Calculated properties

Within PET-MAD-S 1.6 (machine-learned potential), Cu2AgCa2(010) (C2/c, No. 15) (thickness t = 11.1 Å) is found to have a surface energy of 0.86 J/m2.
A two-dimensional (2D) nanosheet of TaHf2Se4Te2 (C2/m, No. 12) (N = 2 layers) was studied in HSE06+D3(BJ), where its computed band gap equals 0.00 eV.
Within SevenNet-l3i5 (machine-learned potential), KICl2(001) (C2/c, No. 15) (thickness t = 8.7 Å) is found to have a surface energy of 0.05 J/m2.
ordered Hg2NI0.5Cl0.5 (P63/mmc, No. 194) was studied in DFT-PBEsol (remark: doubtful), where its hole mass (harmonic mean over directions) equals 0.794 m_e.
Within DFT-r2SCAN, substitutional Pt on the Ni site (Pt(Ni)) (next to 8 Ni and 4 Si) in Ni6VSi (P4/mmm, No. 123) (Pt doping level: 8.33%) (remark: doubtful: the average over energy may be far from the value at the Fermi level itself, and can even change the other way) is found to have a density of states within about 0.4 eV of the Fermi level of 0.799 states/eV per atom.
Ir2ZrCa (P4/mmm, No. 123) was studied in DFT-PBEsol, where its volume equals 18.4 Å³/atom.
Substitutional Pb on the Fe site (Pb(Fe)) in FeCrCoO4 (Imma, No. 74) (1-in-4 replacement) was studied in DFT-HSE06 (remark: not the ground state), where its density of states within about 0.4 eV of the Fermi level equals 0.007 states/eV per atom, its net spin moment of the cell equals 38 μB and its largest spin moment on one atom equals 4.050 μB.
ordered ZrTe0.5Se0.5 (Amm2, No. 38) was studied in PET-OMat-S (machine-learned potential), where its bulk modulus equals 96 GPa.
KN3(11-20) (R-3m, No. 166) (thickness t = 4.1 Å) was studied in SCAN+rVV10 (remark: doubtful: it includes the strain energy of another functional's geometry), where its surface energy equals 0.20 J/m2.
Within DFT-HSE06, Au3SbBi2(100) (Cmcm, No. 63) (thickness t = 13.6 Å) is found to have a work function of 4.23 eV.
A neutral Lu vacancy (site 2 of 3) in LaY2Lu3O9 (Cm) (30-atom cell) was studied in DD-r2SCANH (remark: doubtful), where its computed widest gap near the Fermi level equals 2.781 eV.
Bi3Ca4SbO14 (C2/m, No. 12) was studied in DFT-r2SCAN, where its formation energy equals -2.01 eV/atom.
A neutral V vacancy (site 2 of 3) in V3Cr3Mn2 (Pmmm) (32-atom cell) was studied in DFT-HSE06, where its density of states within about 0.4 eV of the Fermi level equals 0.521 states/eV per atom.
Within HISS, AsTe2(11-20) (P-3m1, No. 164) (thickness t = 14.5 Å) is found to have a density of states within about 0.2 eV of the Fermi level of 0.424 states/eV per atom.
A neutral Rh antisite on the Fe site (Rh(Fe)) in RhFeBaP2 (I-4m2, No. 119) (pure-element reservoirs, 25-atom supercell) was studied in r2SCAN+rVV10 (remark: doubtful: it includes the strain energy of another functional's geometry), where its formation energy equals -1.16 eV.
Within DFT-r2SCAN, Sn substituting for Sb (site 2 of 5) in In2Ga4PSb5 (P3m1) (5% Sn) (remark: doubtful) is found to have a net spin moment of the cell of 0.459 μB and a largest spin moment on one atom of 0.027 μB.
YLaSr2O8 (Cm, No. 8) was studied in DFT (LDA) (remark: doubtful: it includes the strain energy of another functional's geometry), where its formation energy equals -2.65 eV/atom.
Pt6Rh2Ru(100) (C2/m, No. 12) (thickness t = 8.2 Å) was studied in r2SCAN+SOC, where its computed band gap equals 0.00 eV.
Within DFT-HSE06, Zr substituting for Sn in rock-salt SnTe (Fm-3m) (1 in 16) (remark: doubtful: it includes the strain energy of another functional's geometry) is found to have a substitution energy of -0.03 eV.
Within PET-OMat-S (machine-learned potential), substitutional Te on the Se site (Te(Se)) (site 2 of 3) in Sn3HfS5Se3 (Cm, No. 8) (1-in-6 replacement) is found to have a substitution energy of 0.41 eV.
Substitutional N on the S site (N(S)) (4-fold site) in V3S4 (P63/m, No. 176) (1-in-16 replacement) was studied in PBEsol+DMFT, where its largest lasting moment of a d shell in the paramagnet equals 0.425 μB and its largest instantaneous moment of a d shell equals 1.879 μB.
The (100) surface of In3BiTe4 (I4/mmm) (15.6 Å film) was studied in DFT-HSE06, where its work function equals 4.32 eV.
Within DFT-PBEsol, InAl2P2As (P63mc) is found to have a computed smallest direct gap of 1.029 eV.
Within DFT-PBEsol, ordered BaPbHf0.5Zr1.5O6 (P-4m2, No. 115) (remark: doubtful: the cell and its end members may not have kept one structure) is found to have an energy of mixing from BaPbHf2O6 and BaPbZr2O6 in the Fm-3m structure of -0.045 meV/atom.
Within MS2, a neutral P monovacancy (V(P)) in Al2Cs2P2O9 (P-1, No. 2) (pure-element reservoirs, 45-atom supercell) (remark: doubtful: it includes the strain energy of another functional's geometry) is found to have a formation energy of 11.89 eV.
Ru4Zn2GaGe (P4/mmm) was studied in DFT-r2SCAN, where its density of states within about 0.4 eV of the Fermi level equals 0.970 states/eV per atom.
Within r2SCAN+D3(BJ)-ATM, Hf substituting for La in MgLa2Zn (P4/mmm) (1 in 16) is found to have a density of states within about 0.4 eV of the Fermi level of 0.871 states/eV per atom.
Within DFT-r2SCAN, As substituting for S in Cs2WSBr5 (I4mm) (1 in 4) is found to have a substitution energy of 1.56 eV.
Substitutional Mn on the Mg site (Mn(Mg)) (10-fold site) in SnAuMg4 (R-3m, No. 166) (1-in-16 replacement) was studied in DFT-HSE06, where its density of states within about 0.4 eV of the Fermi level equals 0.329 states/eV per atom, its spin polarisation near the Fermi level equals -3.49 % and its largest spin moment on one atom equals 4.631 μB.
CdPb3S2Se2(11-20) (R-3m, No. 166) (thickness t = 8.3 Å) was studied in HISS+SOC (remark: doubtful: it includes the strain energy of another functional's geometry), where its surface energy equals 0.15 J/m2.
MgY2Te4 (C2/m) was studied in BEEF-vdW, where its computed band gap equals 1.05 eV.
ThCr2Si2-type BaRh2As2 (I4/mmm) was studied in AM05, where its density of states within about 0.4 eV of the Fermi level equals 0.691 states/eV per atom.